Calculated properties

At the r²SCAN level, TaGeAs (I4mm) shows a calculated bandgap energy of 0.0 eV.
According to HSE12s, W₂MoS₆ (Cm) has a calculated bandgap energy of 1.4 eV.